Simulation summary

| formula | method | remark | result |
|---|---|---|---|
| In0.6875Ga0.3125As0.3125P0.6875/InP heterojunction, (001) orientation, at the in-plane lattice constant of InP | HSE06 + spin-orbit coupling | - | conduction band discontinuity ΔE_c (positive if higher in InP) 0.0774 eV; valence band discontinuity ΔE_v (positive if higher in In0.6875Ga0.3125As0.3125P0.6875) 0.221 eV; calculated band gap of In0.6875Ga0.3125As0.3125P0.6875 1.09 eV; calculated band gap of InP 1.38 eV |
| In0.5Ga0.5Sb/In0.375Al0.3125Ga0.3125Sb on In0.25Al0.75Sb(001) | HSE06 + spin-orbit coupling | - | conduction band discontinuity ΔE_c (positive if higher in In0.375Al0.3125Ga0.3125Sb) 0.297 eV; valence band discontinuity ΔE_v (positive if higher in In0.5Ga0.5Sb) 0.171 eV; calculated band gap of In0.5Ga0.5Sb 0.271 eV; calculated band gap of In0.375Al0.3125Ga0.3125Sb 0.738 eV |
| InGaP (In content 50%)/In0.3125Al0.125Ga0.5625P heterojunction, (001) orientation, at the in-plane lattice constant of GaAs | HSE06 + spin-orbit coupling | - | conduction band discontinuity ΔE_c (positive if higher in In0.3125Al0.125Ga0.5625P) 0.0904 eV; valence band discontinuity ΔE_v (positive if higher in In0.5Ga0.5P) -0.00725 eV; calculated band gap of In0.5Ga0.5P 1.94 eV; calculated band gap of In0.3125Al0.125Ga0.5625P 2.02 eV |
| Si/SiGe (Ge content 18.75%) heterojunction, (001) orientation, at the in-plane lattice constant of Ge | HSE06 + spin-orbit coupling | - | conduction band discontinuity ΔE_c (positive if higher in Si0.8125Ge0.1875) 0.142 eV; valence band discontinuity ΔE_v (positive if higher in Si) -0.0969 eV; calculated band gap of Si 0.469 eV; calculated band gap of Si0.8125Ge0.1875 0.513 eV |
| InGaAs (In content 25%)/InAs heterojunction, (001) orientation, at the in-plane lattice constant of InP | HSE06 + spin-orbit coupling | - | conduction band discontinuity ΔE_c (positive if higher in InAs) -0.234 eV; valence band discontinuity ΔE_v (positive if higher in In0.25Ga0.75As) -0.0564 eV; calculated band gap of In0.25Ga0.75As 0.609 eV; calculated band gap of InAs 0.319 eV |
| SrSnO3/KTaO3 heterojunction, (001) orientation, at the in-plane lattice constant of GdScO3 | a dielectric-dependent hybrid + spin-orbit coupling | this method failed a lab check: barrier for electrons | conduction band discontinuity ΔE_c (positive if higher in KTaO3) -0.317 eV |
| GaAs/In0.4375Al0.25Ga0.3125As0.4375P0.5625 heterojunction, (001) orientation, at the in-plane lattice constant of GaAs | HSE06 + spin-orbit coupling | - | conduction band discontinuity ΔE_c (positive if higher in In0.4375Al0.25Ga0.3125As0.4375P0.5625) 0.149 eV; valence band discontinuity ΔE_v (positive if higher in GaAs) 0.308 eV; calculated band gap of GaAs 1.30 eV; calculated band gap of In0.4375Al0.25Ga0.3125As0.4375P0.5625 1.76 eV |
| InAsP (P content 56.25%)/In0.75Ga0.25As0.5P0.5 heterojunction, (001) orientation, at the in-plane lattice constant of InAs0.4375P0.5625 | HSE06 + spin-orbit coupling | - | conduction band discontinuity ΔE_c (positive if higher in In0.75Ga0.25As0.5P0.5) 0.00435 eV; valence band discontinuity ΔE_v (positive if higher in InAs0.4375P0.5625) -0.0779 eV; calculated band gap of InAs0.4375P0.5625 0.876 eV; calculated band gap of In0.75Ga0.25As0.5P0.5 0.802 eV |